First-principles data

| Compound | Symmetry | System | Functional | Mean density of states in a window of roughly ±0.2 eV centred on E_F [states/eV per atom] |
|---|---|---|---|---|
| CIn₂Ni₆(111) slab | No. 225 | thickness t = 8.6 Å | r2SCAN | 0.537 |